Simulation summary

- hydrogen-covered GaN(000-1), neutral S atom on N's site, 3/4 ML H, 1.05 nm² supercell: r2SCAN+rVV10 (remark: includes a rearrangement of the surface; its electronic state is in doubt; the polar slab has an unscreened field) mean length of the S atom's bonds to the host (in the top atomic layer (a covered site)) 2.29 Å
- clean Si(001)-2×1 (4-dimer supercell), neutral S atom on Si's site, in-plane supercell area 1.18 nm²: r2SCAN+rVV10 mean S–host bond length with S in the top atomic layer 2.34 Å, ⟨d(S–host)⟩ for S in atomic layer 2 2.40 Å, mean bond length of S to its host neighbors in the third layer, inter-row site 2.46 Å, average S–host bond length, third atomic layer, beneath a dimer row 2.38 Å, d̄(S–host), ninth layer 2.44 Å